We ran r²SCAN+rVV10 on C12H19NOZn (No. 2) and found that its electrons per atom (filled shells, C 2p) is 2.9, its band centre from the valence band top (filled shells, C 2p) is -5.29 eV, its electrons per atom (filled shells, O 2p) is 5.0 and its band centre from the valence band top (filled shells, O 2p) is -3.15 eV.